{"compound": "monoclinic AgPdZn2", "space_group": "P2/m, monoclinic", "method": "PBEsol", "volume [Å³ per atom]": 14.7}
{"compound": "hexagonal WSi2", "space_group": "P6222, hexagonal", "system": "neutral hydrogen interstitial defect (H_i), 27-atom supercell", "method": "PBE", "largest shift of a host atom [Å]": 0.157}